Crystal  Case  Method  Remark  Result
amorphous Ga-Zn oxide (Ga:Zn = 1:1)  Ga atom (neighbours O at 1.83, 1.85, 1.86 and 1.88 Å; nearest metal Zn at 3.01 Å; 6.36 Å from the defect) at an O vacancy holding one H (charge 0; as H on metal; the missing O was bonded to 2 Ga and 2 Zn; nearest metals Zn at 1.8 Å, Ga at 2.1 Å, Zn at 2.6 Å, Ga at 2.8 Å and Zn at 3.1 Å)  LAK on r2SCAN geometries  a learned potential made the glass; it may ionize in a larger cell; this form is never the stable one in HSE06  integrated s spin density within the atom's PAW sphere 0.003 electrons; spin-up minus spin-down p occupancy of the atom's PAW sphere -0.001 electrons; d spin density integrated over the atom's PAW sphere 0.000 electrons
amorphous InGaZnO4 of low density (5.53 g/cm³)  In atom (neighbours O at 2.08, 2.10 and 2.24 Å; H at 1.68 Å; nearest metal In at 3.37 Å; 1.68 Å from the defect) at an O vacancy with one H 2.4 Å away (charge 0; as H on metal; the missing O was bonded to 2 In and 1 Zn; the metals nearest to the vacant site are In at 1.9 Å, In at 2.3 Å, Zn at 2.4 Å, In at 3.2 Å and Zn at 3.3 Å)  DFT-r2SCAN  a learned potential made the glass; this form is never the stable one in HSE06  integrated s spin density within the atom's PAW sphere -0.006 electrons; spin-up minus spin-down p occupancy of the atom's PAW sphere 0.001 electrons; d spin density integrated over the atom's PAW sphere 0.006 electrons
amorphous In-Ga-Zn oxide (In:Ga:Zn = 1:1:4)  Zn atom (neighbours O at 1.88, 1.92, 1.97 and 2.10 Å; nearest metal Zn at 2.70 Å; 6.42 Å from the defect) at an O vacancy holding one H (charge 0; as H on metal; the missing O was bonded to 1 In and 2 Zn; nearest metals Zn at 1.6 Å, In at 2.1 Å, In at 2.5 Å, Ga at 3.0 Å and Zn at 3.0 Å)  DFT-r2SCAN  a learned potential made the glass; this form is never the stable one in HSE06  integrated s spin density within the atom's PAW sphere 0.002 electrons; spin-up minus spin-down p occupancy of the atom's PAW sphere 0.002 electrons; d spin density integrated over the atom's PAW sphere 0.002 electrons
amorphous indium gallium oxide with an atomic In:Ga ratio of 1:2  O atom (neighbours Ga at 1.86 Å (which has 3 O), Ga at 1.87 Å (4 O), Ga at 2.33 Å (5 O); 3.0 Å from the defect) at an O vacancy with one H 3.7 Å away (charge 0; as H on metal; the missing O was bonded to 3 Ga; the metals nearest to the vacant site are Ga at 1.7 Å, In at 2.2 Å, In at 2.3 Å, In at 3.0 Å and Ga at 3.4 Å)  DFT-r2SCAN  a learned potential made the glass; this form is never the stable one in HSE06  integrated s spin density within the atom's PAW sphere 0.002 electrons; spin-up minus spin-down p occupancy of the atom's PAW sphere 0.036 electrons
amorphous gallium zinc oxide with an atomic Ga:Zn ratio of 1:2  Ga atom (neighbours O at 1.83, 1.83, 1.87 and 1.89 Å; nearest metal Ga at 2.93 Å; 4.3 Å from the defect) at an O vacancy with one H 2.9 Å away (charge 0; as H on metal; the missing O was bonded to 1 Ga and 3 Zn; the metals nearest to the vacant site are Zn at 1.7 Å, Zn at 1.9 Å, Ga at 3.4 Å, Zn at 3.4 Å and Ga at 3.6 Å)  LAK on r2SCAN geometries  a learned potential made the glass; this form is never the stable one in HSE06  integrated s spin density within the atom's PAW sphere 0.001 electrons; spin-up minus spin-down p occupancy of the atom's PAW sphere 0.000 electrons; d spin density integrated over the atom's PAW sphere 0.000 electrons
amorphous In-Ga-Zn oxide (In:Ga:Zn = 1:4:1)  Ga atom (neighbours O at 1.91, 1.96 and 1.96 Å; H at 1.67 Å; nearest metal Ga at 2.64 Å; 1.67 Å from the defect) at an O vacancy with one H 2.2 Å away (charge 0; as H on metal; the missing O was bonded to 3 Ga; the metals nearest to the vacant site are Ga at 1.6 Å, Ga at 1.7 Å, Ga at 2.4 Å, Ga at 3.7 Å and Ga at 3.7 Å)  HSE06 on r2SCAN geometries  a learned potential made the glass; this form is never the stable one in HSE06  integrated s spin density within the atom's PAW sphere -0.006 electrons; spin-up minus spin-down p occupancy of the atom's PAW sphere 0.082 electrons; d spin density integrated over the atom's PAW sphere 0.024 electrons
a-In–Ga–Zn–O with cation ratio In:Ga:Zn = 1:1:2  O atom (neighbours Ga at 1.82 Å (which has 4 O), Zn at 1.93 Å (4 O), In at 2.17 Å (4 O); 3.04 Å from the defect) at an O vacancy holding one H (charge 0; as H on metal; the missing O was bonded to 1 In and 2 Zn; nearest metals Zn at 1.7 Å, Zn at 2.0 Å, In at 2.3 Å, Zn at 3.0 Å and Zn at 3.1 Å)  DFT-r2SCAN  a learned potential made the glass; this form is never the stable one in HSE06  integrated s spin density within the atom's PAW sphere 0.011 electrons; spin-up minus spin-down p occupancy of the atom's PAW sphere 0.107 electrons
a-In–Ga–Zn–O with cation ratio In:Ga:Zn = 1:3:6  H atom (neighbours Zn at 1.78 Å (which has 3 O), In at 1.86 Å (4 O); nearest O at 2.70 and 2.70 Å) at an O vacancy holding one H (charge 0; as H on metal; the missing O was bonded to 1 In, 1 Ga and 1 Zn; nearest metals Ga at 2.1 Å, Zn at 2.2 Å, In at 2.2 Å, Zn at 3.3 Å and Zn at 3.5 Å)  DFT-r2SCAN  a learned potential made the glass; it may ionize in a larger cell; this form is never the stable one in HSE06  integrated s spin density within the atom's PAW sphere 0.007 electrons
a-In–Ga–Zn–O with cation ratio In:Ga:Zn = 1:2:1  Ga atom (neighbours O at 1.80, 1.83 and 1.85 Å; H at 1.65 Å; nearest metal Ga at 2.84 Å; 1.65 Å from the defect) at an O vacancy holding one H (charge 0; as H on metal; the missing O was bonded to 2 Ga and 1 Zn; nearest metals Zn at 1.7 Å, Ga at 1.9 Å, Ga at 1.9 Å, Ga at 3.1 Å and Zn at 3.3 Å)  HSE06 on r2SCAN geometries  a learned potential made the glass; it may ionize in a larger cell; this form is never the stable one in HSE06  integrated s spin density within the atom's PAW sphere 0.024 electrons; spin-up minus spin-down p occupancy of the atom's PAW sphere 0.037 electrons; d spin density integrated over the atom's PAW sphere 0.008 electrons
amorphous indium gallium oxide with an atomic In:Ga ratio of 1:1  In atom (neighbours O at 2.08, 2.10, 2.13 and 2.23 Å; H at 1.89 Å; nearest metal In at 3.15 Å; 1.89 Å from the defect) at an O vacancy holding one H (charge 0; as H on metal; the missing O was bonded to 2 In and 1 Ga; nearest metals Ga at 2.0 Å, In at 2.0 Å, In at 2.1 Å, In at 3.7 Å and Ga at 3.7 Å)  DFT-r2SCAN  a learned potential made the glass; it may ionize in a larger cell; this form is never the stable one in HSE06  integrated s spin density within the atom's PAW sphere -0.003 electrons; spin-up minus spin-down p occupancy of the atom's PAW sphere 0.008 electrons; d spin density integrated over the atom's PAW sphere 0.007 electrons
amorphous indium gallium oxide with an atomic In:Ga ratio of 1:5  O atom (neighbours Ga at 1.80 Å (which has 4 O), Ga at 1.95 Å (5 O), Ga at 2.12 Å (4 O); 2.65 Å from the defect) at an O vacancy holding one H (charge 0; as H on metal; the missing O was bonded to 1 In and 2 Ga; nearest metals Ga at 1.8 Å, Ga at 2.2 Å, In at 2.2 Å, Ga at 2.9 Å and Ga at 3.3 Å)  LAK on r2SCAN geometries  a learned potential made the glass; it may ionize in a larger cell; this form is never the stable one in HSE06  integrated s spin density within the atom's PAW sphere 0.004 electrons; spin-up minus spin-down p occupancy of the atom's PAW sphere 0.037 electrons